Simulation summary

r²SCAN predicts that a vanadium substitutional on zinc in ZnO (spin-polarized, total moment 0 μB at charge state +3 and 1 μB at charge state +2) (remark: from an extrapolated curve; such barriers missed their lab check, and real ones can be far lower) has a classical electron capture barrier at charge +3 from the configuration coordinate diagram of 0.00 eV, a Marcus-theory energy barrier to electron capture, initial charge +3 of 0.01 eV and an activation barrier for capture of a hole at charge +2, Marcus model of 0.13 eV.
HISS gives a sulfur substitutional on carbon neighboring the silicon vacancy (S_C–V_Si) in 4H-SiC in #186 (on a hexagonal C lattice site and a quasi-cubic Si lattice site, total spin moment 2 μB in the 0 charge state and 1 μB in the -1 charge state) (remark: the spin is unsure; from an extrapolated curve; such barriers missed their lab check, and real ones can be far lower) a classical electron capture barrier at charge 0 from the configuration coordinate diagram of 0.58 eV and a hole capture barrier E_b (classical, CCD, initial charge state q = -1) of 1.98 eV.
DD-r²SCAN gives a hafnium substitutional on lanthanum (Hf_La) in A-type La2O3 (spin state with total moment 1 μB for defect charge 0 and 0 μB for defect charge -1, metastable form of the defect at charge 0) (remark: one charge is never the lowest (negative U); such barriers missed their lab check, and real ones can be far lower) a classical electron capture barrier at charge 0 from the configuration coordinate diagram of 0.00 eV and a Marcus-theory energy barrier to electron capture, initial charge 0 of 0.01 eV.
DD-r²SCAN predicts that a titanium substitutional on zirconium (Ti_Zr) in baddeleyite (ZrO2) (spin-polarized, total moment 1 μB at charge state +1 and 0 μB at charge state 0) (remark: the same atoms are lower as another defect; the host also self-traps holes; from an extrapolated curve; such barriers missed their lab check, and real ones can be far lower) has a hole capture barrier E_b (classical, CCD, initial charge state q = 0) of 0.03 eV and an activation barrier for capture of a hole at charge 0, Marcus model of 0.03 eV.
DD-r²SCAN gives a titanium substitutional on indium neighboring the oxygen vacancy (Ti_In–V_O) in bixbyite In2O3 in #206 (In site type: 6 × O at mean 2.19 Å, spin polarization 1 μB at q = +2 and 0 μB at q = +1, metastable minimum used for q = +1) (remark: a lower state was found; one charge is never the lowest (negative U); the pair isn't bound at some charges; from an extrapolated curve; such barriers missed their lab check, and real ones can be far lower) a classical electron capture barrier at charge +2 from the configuration coordinate diagram of 0.00 eV and a Marcus-theory energy barrier to electron capture, initial charge +2 of 0.01 eV.
HISS gives a potassium substitutional on aluminum (K_Al) in AlN (spin-polarized, total moment 0 μB at charge state 0 and 1 μB at charge state -1) (remark: the spin is unsure; may be a broken-symmetry spin state; from an extrapolated curve; such barriers missed their lab check, and real ones can be far lower) a hole capture barrier E_b (classical, CCD, initial charge state q = -1) of 0.41 eV.
HSE gives interstitial B in BN in F-43m (net spin 1 μB at charge 0 and 0 μB at charge -1) (remark: such barriers missed their lab check, and real ones can be far lower) a classical electron capture barrier at charge 0 from the configuration coordinate diagram of 0.36 eV and a Marcus-theory energy barrier to electron capture, initial charge 0 of 0.33 eV.
DD-r²SCAN gives carbon on a lattice site neighboring nitrogen on a lattice site (C_Si–N_Si) in Si (spin-polarized, total moment 1 μB at charge state 0 and 0 μB at charge state -1) (remark: such barriers missed their lab check, and real ones can be far lower) a classical electron capture barrier at charge 0 from the configuration coordinate diagram of 0.64 eV, a Marcus-theory energy barrier to electron capture, initial charge 0 of 0.46 eV and an activation barrier for capture of a hole at charge -1, Marcus model of 0.48 eV.
r²SCAN gives In on Hf's site next to interstitial H in monoclinic HfO2 in P21/c (net spin 1 μB at charge -1 and 0 μB at charge -2, in a metastable form at charge -1) (remark: one charge is never the lowest (negative U); the pair isn't bound at some charges; the host also self-traps holes; from an extrapolated curve; such barriers missed their lab check, and real ones can be far lower) a hole capture barrier E_b (classical, CCD, initial charge state q = -2) of 0.13 eV.
r²SCAN gives an yttrium substitutional on zirconium neighboring the oxygen vacancy (Y_Zr–V_O) in HfZrO4 in #7 (on the O sublattice with 1 Hf and 2 Zr neighbours, average bond length 2.11 Å, total magnetization 1 μB for q = 0 and 0 μB for q = -1, in a metastable structure at q = -1) (remark: the pair isn't bound at some charges; such barriers missed their lab check, and real ones can be far lower) a classical electron capture barrier at charge 0 from the configuration coordinate diagram of 0.00 eV and a Marcus-theory energy barrier to electron capture, initial charge 0 of 0.00 eV.
HISS gives an arsenic substitutional on germanium (As_Ge) in rutile GeO2 (spin-polarized, total moment 1 μB at charge state 0 and 0 μB at charge state -1) (remark: one charge is never the lowest (negative U); such barriers missed their lab check, and real ones can be far lower) a classical electron capture barrier at charge 0 from the configuration coordinate diagram of 0.02 eV, a Marcus-theory energy barrier to electron capture, initial charge 0 of 0.02 eV, a hole capture barrier E_b (classical, CCD, initial charge state q = -1) of 1.77 eV and an activation barrier for capture of a hole at charge -1, Marcus model of 1.42 eV.
DD-r²SCAN predicts that a zinc substitutional on gallium neighboring the gallium vacancy (Zn_Ga–V_Ga) in GaAs (spin-polarized, total moment 2 μB at charge state 0 and 1 μB at charge state -1) (remark: the same atoms are lower as another defect; it has rearranged away from the named sites; one vibration describes it poorly; such barriers missed their lab check, and real ones can be far lower) has a classical electron capture barrier at charge 0 from the configuration coordinate diagram of 0.41 eV.